DFT results

bare β-Si₃N₄ (0001) surface, surface Si atom (bonded to 3 N, and to N of the adsorbate; 0.3 Å below the adsorbate-free surface's top heavy atom; one of 2 alike) beside intact adsorbed SiH(NMe2)3, at a coverage of 0.67/nm²
functional: PBEsol ΔSCF on r2SCAN+rVV10 geometries
remark: its lab check passed, but had no case like this; the surface is metastable, as it has a lower form; at best metastable, as a reacted form is lower
core-level Si 2p3/2 binding energy (from the vacuum level of the adsorbate-free surface, calibrated to one measured line): 106.79 eV
core-level Si 2p3/2 binding-energy shift (relative to the substrate's own line): 0.06 eV

Si(100)-(2×1), with one H on each dimer atom, surface Si atom (bonded to 3 Si, and to Mn of the adsorbate; 0.1 Å above the adsorbate-free surface's top heavy atom) beside the adsorbed product of the step Si-H* + Mn(EtCp)2 → Si-Mn(EtCp)* + EtCpH, coverage 0.85 per nm²
functional: PBEsol ΔSCF on r2SCAN+rVV10 geometries
remark: its lab check passed, but had no case like this; the product may have lower forms
core-level Si 2p3/2 binding energy (from the vacuum level of the adsorbate-free surface, calibrated to one measured line): 103.72 eV
core-level Si 2p3/2 binding-energy shift (relative to the substrate's own line): -0.27 eV